First-principles data

Σ37 (750)[001] symmetric tilt grain boundary in fcc Rh
functional: r2SCAN
d$_{min}$(Rh-Rh): 2.39 Å